With DFT (r2SCAN), we obtain for MoSi2/Si(111), with As segregation a specific interface energy γ_i of 1.57 J/m2. Calculations on Dy on AlSb(001) with DFT (r2SCAN) yield a specific interface energy γ_i of -2.22 J/m2. With DFT (r2SCAN), we obtain for ReO3/Si(111) a specific interface energy γ_i of -3.71 J/m2. Calculations on K/diamond(110) with DFT (r2SCAN) yield a specific interface energy γ_i of 4.52 J/m2. Calculations on Ta2Si/Si(111), with Te segregation with DFT (r2SCAN) yield a specific interface energy γ_i of 1.51 J/m2. With DFT (r2SCAN), we obtain for Bi/Si(111) a specific interface energy γ_i of 0.48 J/m2. With DFT (r2SCAN), we obtain for Mo2B/GaAs(100) a specific interface energy γ_i of 1.60 J/m2. Calculations on ScIr/4H-SiC(0001) with DFT (r2SCAN) yield a specific interface energy γ_i of 1.73 J/m2. With DFT (r2SCAN), we obtain for V4As3/InGaP2(110) a specific interface energy γ_i of 1.00 J/m2. With DFT (r2SCAN), we obtain for VB on Ga2AsSb(001) a specific interface energy γ_i of 2.12 J/m2. With DFT (r2SCAN), we obtain for TaSi2/Si(111), with Sb segregation a specific interface energy γ_i of 1.85 J/m2. With DFT (r2SCAN), we obtain for ScGe on Ge(110) a specific interface energy γ_i of 0.75 J/m2.